Computed values

HSE06+D3 predicts that nitrogen (N) (Immm, orthorhombic) (at 3 GPa) (remark: doubtful: two programs disagree under rev-vdW-DF2) has a CBM effective mass of 1.46 m_e. PBEsol+D3(BJ) gives β-CCuNS (P63mc, hexagonal) (+1.12% shear strain between [0001] and [11-20]) a CBM effective mass of 0.84 m_e. GFN1-xTB (tight binding) gives Cl4Cu2Mg (Aem2, orthorhombic) a CBM effective mass of 0.80 m_e. GGA-PBEsol predicts that Al2Mg3O6 (R3m, rhombohedral) has a CBM effective mass of 0.34 m_e. GGA-PBEsol gives Sc2Se2Te (Immm, orthorhombic) (+0.5% biaxial strain in the (001) plane) (remark: doubtful) a CBM effective mass of 0.42 m_e. GGA-PBEsol gives HfO6PtSr2 (Fm-3m, cubic) (at 10 GPa) (remark: doubtful) a CBM effective mass of 0.45 m_e. r2SCAN+D3(BJ) gives CaO4Sn2Zn (Imm2, orthorhombic) a CBM effective mass of 0.27 m_e. MGGAC gives S3Sr2 (P-1, triclinic) a CBM effective mass of 0.48 m_e.